Computed values

Sr2Ni2O5 (space group Amm2) | r2SCAN+U | volume: 13 Å³ per atom